Calculated properties

- hexagonal GaN, Ge atom occupying a N lattice site, charge +1, spin 1, about C3v symmetry, nucleus: Ga with 4 N at 1.96 Å, 3.31 Å from the atom with the most spin: HSE06 (remark: the isotropic part lacks core polarization) ⁶⁹Ga A-tensor eigenvalue of least magnitude -11.0 MHz, ⁶⁹Ga principal hyperfine coupling constant (second largest in magnitude) -11.0 MHz, principal value of A(⁶⁹Ga) with the greatest magnitude -11.5 MHz